Computed values

Task: estimate the DFT (r2SCAN) result for KCoIrSe3 (P21/m).
Answer: splitting between the top valence band and the next same-spin band 0.12 eV

Task: estimate the r2SCAN+U result for FeLuSr₃O₆ (R-3c).
Answer: E_f -2.99 eV per atom

Task: estimate the hybrid DFT (HSE06) result for Li₂Al₂Si₃O₁₀·2H₂O (Fdd2).
Answer: theoretical electronic band gap 6.71 eV

Q: What does r2SCAN+rVV10 give for Zr₆BeBa₃Cl₁₈ (R-3c)?
A: The Ba 5p electron count per atom (filled states) is 6.0, the centre of gravity of the occupied Ba 5p states with respect to the top of the valence band is -13.98 eV, the Zr 4d electron count per atom (filled states) is 2.8, the centre of gravity of the occupied Zr 4d states with respect to the top of the valence band is -2.53 eV, the Cl 3p electron count per atom (filled states) is 5.5 and the centre of gravity of the occupied Cl 3p states with respect to the top of the valence band is -4.69 eV.